Calculated properties

With DFT-PBEsol, we obtain for Na2RhO2F in P-3m1 (remark: doubtful) a directionally averaged hole effective mass (harmonic mean) of 8.764 mₑ.
With DFT-r2SCAN, we obtain for CuGa3As2Te2 in P-4m2 a directionally averaged hole effective mass (harmonic mean) of 0.112 mₑ.
Calculations on Mg2Ge3S3Se2 in R-3m with DFT-PBEsol yield a directionally averaged hole effective mass (harmonic mean) of 0.425 mₑ, a shear modulus (VRH average) of 43.13 GPa, an aggregate Young's modulus Y (VRH) of 107.4 GPa, a C11 of 127.8 GPa and a C12 of 38.69 GPa.
With r2SCAN+D3(BJ), we obtain for Cu2TeI6 in R-3 (remark: doubtful) a directionally averaged hole effective mass (harmonic mean) of 0.652 mₑ.
Calculations on Cs2Sr2BiAs in P4mm with DFT-PBEsol (remark: doubtful) yield a directionally averaged hole effective mass (harmonic mean) of 0.784 mₑ.
With DFT-r2SCAN, we obtain for Ba2SbNbO6 in C2/m (remark: doubtful) a directionally averaged hole effective mass (harmonic mean) of 0.309 mₑ.
Calculations on diphosphorus triselenide in P-3m1 with optB88-vdW yield a directionally averaged hole effective mass (harmonic mean) of 0.376 mₑ.
Calculations on AgZn2AlSe4 in I-42m with DFT (LDA) yield a directionally averaged hole effective mass (harmonic mean) of 0.270 mₑ.
With DFT-PBEsol, we obtain for Ag2MgSiO4 in I-42m a directionally averaged hole effective mass (harmonic mean) of 2.514 mₑ.
With DFT-PBEsol, we obtain for Mg4Zn2Te3S3 in P1 a directionally averaged hole effective mass (harmonic mean) of 0.504 mₑ, a shear modulus (VRH average) of 17.58 GPa, an aggregate Young's modulus Y (VRH) of 47.19 GPa, a ν (Hill average) of 0.342 and a longitudinal wave speed cL in a polycrystal of 4.402 km s⁻¹.
Calculations on BaAuSi2P3 in P21/m with DFT-r2SCAN yield a directionally averaged hole effective mass (harmonic mean) of 0.412 mₑ.
With r2SCAN+D3(BJ)-ATM, we obtain for Al4S4BrClI2 in P1 a directionally averaged hole effective mass (harmonic mean) of 0.732 mₑ.
With DFT-r2SCAN, we obtain for Na2Hf3ZrN6 in Cm (remark: doubtful) a directionally averaged hole effective mass (harmonic mean) of 0.481 mₑ.
With SCAN+rVV10, we obtain for Au2SiTe3 in Cmc21 a directionally averaged hole effective mass (harmonic mean) of 0.700 mₑ.
Calculations on CuBiHfS4 in Imma with DFT-PBEsol (remark: doubtful: the gap is so narrow that the bands may be inverted) yield a directionally averaged hole effective mass (harmonic mean) of 0.609 mₑ.
Calculations on Y2SiMoO8 in I-4 with DFT-r2SCAN (remark: doubtful) yield a directionally averaged hole effective mass (harmonic mean) of 4.119 mₑ.